{"formula": "ordered Zn0.8Cd0.2S", "sg": "I-4m2", "xc": "TASK", "electron effective mass m* [m₀]": 0.24}
{"formula": "InAl5P6", "sg": "P3m1", "xc": "HSE06", "formation energy [eV atom⁻¹]": -0.64}
{"formula": "Au4H4SeS3", "sg": "Cm", "case": "-2.4% biaxial strain in the (100) plane", "xc": "rVV10", "lowest optical-branch frequency at the BZ center (negative for an imaginary mode) [cm⁻¹]": 34.70}
{"formula": "CsAg2TlCl4", "sg": "P2/m", "case": "on the lattice of CsK2TlCl4", "xc": "HSE06", "calculated band gap E_g [eV]": 3.84}
{"formula": "Sc2PdAg", "sg": "Fm-3m", "xc": "PBEsol", "atomic volume [Å^3/atom]": 18.3}
{"formula": "CuBS2", "sg": "P21", "xc": "PET-OMAD-S (machine-learned potential)", "bulk modulus B [GPa]": 70}
{"formula": "Ge2MgS2Te", "sg": "P3m1", "xc": "PET-OMAD-S (machine-learned potential)", "lowest optical-branch frequency at the BZ center (negative for an imaginary mode) [cm⁻¹]": 49.94}
{"formula": "Y4PSbBi2", "sg": "P2/m", "xc": "PET-MAD-S 1.6 (machine-learned potential)", "atomic volume [Å^3/atom]": 28.8}